DFT results

Crystal; Symmetry; Case; Theory; Remark; Result
Mg4Zn4S5Se3; R3m; -2% biaxial strain in the (0001) plane; DFT-PBEsol; -; mean electron mass 0.18 electron masses
cadmium tin fluoride CdSnF6; R-3, no. 148; +4.5% biaxial strain in the (0001) plane; PET-MAD-S 1.6 (machine-learned potential); doubtful: it relaxed to a cell whose proportions differ from the given one's by over 8%; "energy relative to the unstrained cell 2.781 meV/atom; mean in-plane stress, positive in tension 0.542 GPa"